DFT results

r2SCAN+rVV10 predicts that an orthorhombic Ir2Si (001)/olivine-type Ca2GeO4 (010) stack (remark: this method failed a lab check: work of separation) has a work of separation of 1.22 J m-2.
r2SCAN+rVV10 with HSE06 band edges gives the cubic CuI (110)/half-Heusler NbFeSb (110) interface, lattice match 2 a valence band offset of CuI with respect to NbFeSb of -0.502 eV and a conduction band offset of CuI with respect to NbFeSb of 0.798 eV.
r2SCAN+rVV10 with HSE06 band edges predicts that ZrS3 on TeO2 (remark: this method failed a lab check: barrier for holes) has a valence band offset of TeO2 with respect to ZrS3 of 0.0252 eV.
r2SCAN+rVV10 predicts that a D03 LaMg3 (111)/hexagonal BN (0001) stack (remark: this method failed a lab check: work of separation) has a work of separation of 0.433 J m-2.
r2SCAN+rVV10 gives R3m ZrCl2(0001) on F-43m InP(110) a work of separation of 0.209 J m-2, a smallest cross-interface atomic separation of 3.54 Å and an interfacial dipole shift of -0.188 eV.
r2SCAN+rVV10 with HSE06 band edges predicts that P4/nmm SrHCl(001) on I4/mmm Rb2HgO2(001) has a valence band offset of SrHCl with respect to Rb2HgO2 of -2.61 eV and a conduction band offset of SrHCl with respect to Rb2HgO2 of -0.958 eV.
r2SCAN meta-GGA predicts that Hf3Nb2Al3N in P63/mcm has a compression modulus of 155 GPa.
r2SCAN+rVV10 predicts that Fm-3m HfN(100) on I4/mcm Hf2Si(001) has a work of separation of 3.46 J m-2, a smallest cross-interface atomic separation of 2.22 Å and a work function difference (HfN minus Hf2Si) of -2.13 eV.